Within a hydrogen-like model (on r²SCAN's band mass), the point defect Al(i) in Hg2Ge2AsP3 [C2] (remark: a hydrogen-like estimate) is found to have a donor energy level below the bottom of the conduction band of 0.00 eV and an ionization energy of the deepest defect level, measured from the nearer band edge of 0.02 eV.
Within r²SCAN+DMFT at 600 K with a fixed double counting, quaternary Heusler MnCoNiSn [F-43m] (double counting: fixed, kelvin: 600) is found to have a minimum of the magnetic-ion character at the VBM and at the CBM (DMFT, 0 if gapless or if the gap is set by a wide band) of 0.00 %.
Within r2SCAN, Ru16O45(NO3) [P321] (without spin polarization) is found to have a volume of 10.5 Å³ per atom.
Within r²SCAN+rVV10, Reuss's bound at 300 K, wurtzite-stannite Cu2CdSiSe4 is found to have a r2SCAN Reuss-averaged bulk modulus at 300 K of 66.8 GPa.
Within r²SCAN+rVV10, SiTeS [P21/c] is found to have a minimum energy separation to the next conduction band for states near the CBM of 0.00 eV, a minimum directional electron effective mass of 0.42 mₑ, an electron effective mass in the heaviest direction of 3.04 mₑ, an energy of the lowest opposite-spin conduction state above the conduction band minimum of 0.00 eV, an energy of the next band above the CBM at the same k-point, relative to the CBM of 0.04 eV and a minimum VB1–VB2 splitting over states near the VBM of 0.00 eV.
The (001) surface of TaNi5Zn2 [I4/mmm] was studied in the study of adsorption in HSE06 (starting from r²SCAN's structures), where its adsorption energy E_ads of H at the HSE06 level equals -0.60 eV, its CO adsorption energy (HSE06) equals -1.638 eV and its HSE06 adsorption energy of H relative to that of CO equals 1.04 eV.
PtGe4 [Ccce] was studied in r2SCAN, where its mass per unit volume equals 9.07 g cm⁻³, its energy above the convex hull of competing phases equals 161 meV atom⁻¹, its atomization energy per atom equals 4.27 eV atom⁻¹ and its DOS at the Fermi level equals 0.16 per eV per atom.
Within r2SCAN, Hf2CuSb3 [P-4m2] is found to have a magnetic moment per atom of 0.00 μ_B/atom.
Within DD-r²SCANH with spin-orbit coupling, GeSi2S6 [C2/c] is found to have an excess of the smallest direct bandgap over the fundamental bandgap at the DD-r2SCANH level of 0.00 eV.
Within r2SCAN, Pt2SnSi2 [P63/mmc] is found to have a volume of 17.6 Å³ per atom.
BiRuSb14Te24 [Cm] was studied in r²SCAN+rVV10, where its shear elastic modulus equals 18 GPa and its modulus of elasticity equals 46 GPa.
Ca2FeO4 [Cmce] was studied in r²SCAN+U (remark: the magnetic order is undecided), where its magnetic moment per atom equals 0.57 μ_B/atom.
Within r2SCAN, the point defect V(Se)[0] in β-LiAsSe2 (in the selenium-rich limit) is found to have an energy of formation of 1.06 eV.
Within r2SCAN, ScSi2 [Cmcm] is found to have a mass per unit volume of 3.32 g cm⁻³, an energy above the convex hull of competing phases of 73 meV atom⁻¹, an atomization energy per atom of 4.96 eV atom⁻¹ and a DOS at the Fermi level of 0.35 per eV per atom.
Ba3ZnO4 [R-3c] was studied in HSE06, where its calculated smallest valence-to-conduction band separation at the same k-point equals 3.52 eV and its calculated energy gap including spin-orbit interaction equals 3.45 eV.
AgFeS2 [I-42d] was studied in r2SCAN, where its magnetic moment per atom equals 0.00 μ_B/atom.
Within r2SCAN, the (102) surface of BiZr2O2 [I4/mmm] is found to have a surface energy of 1.05 J/m2.
Within r²SCAN+U, NiGa2O4 [Imma] is found to have a magnetic moment per atom of 0.00 μ_B/atom.
Within G0W0 from r²SCAN, olivine Mg2SiO4 is found to have a calculated electronic energy gap E_g in the G0W0 approximation of 8.40 eV. Experimentally, it has a band gap of 8.4 eV (forsterite, single crystal).
The (001) surface of LiTaPd6 [P4/mmm] was studied in the study of adsorption in the RPA (on RPBE's orbitals and structures), where its RPA energy of atop CO relative to its most stable non-atop site equals 0.10 eV and its RPA site energy difference for adsorbed H (atop minus most favorable other site) equals 0.39 eV.
Within r²SCAN, against HSE06's band edges, the point defect In(Ca) in CaZnOS [P63mc] is found to have a donor energy level below the bottom of the conduction band of 1.28 eV, an acceptor ionization energy ΔE_A from the valence band edge of 2.93 eV, an ionization energy of the deepest defect level, measured from the nearer band edge of 1.28 eV, a photon energy ħω_max at the maximum of the defect emission band of 2.03 eV and a classical barrier for nonradiative carrier capture of 1.39 eV.
Y3Sc2Ga3O12 [Ia-3d] was studied in HSE06, where its calculated smallest valence-to-conduction band separation at the same k-point equals 5.52 eV, its calculated energy gap including spin-orbit interaction equals 5.50 eV, its mass per unit volume equals 5.19 g cm⁻³ and its energy above the convex hull of competing phases equals -23 meV atom⁻¹. In experiments on it, the density is 5.2 g/cm³ (garnet).
Within r2SCAN, SmCuPb [P63mc] is found to have a mass per unit volume of 10.01 g cm⁻³, an energy above the convex hull of competing phases of 25 meV atom⁻¹ and a DOS at the Fermi level of 0.13 per eV per atom.
Zr12CuC8 [R-3m] was studied in r2SCAN, where its volume equals 15.7 Å³ per atom.